Task: estimate the r²SCAN result for a Zn atom (bonded to 4 O at 1.84 to 2.15 Å) in low-density a-InGaZnO4 model with ρ = 5.53 g·cm⁻³ (defect-free, quenched sample 3) (remark: such values missed their lab check; a learned potential made the glass).
Answer: zinc-67 quadrupolar coupling C_Q -35.8 MHz and EFG asymmetry parameter η 0.53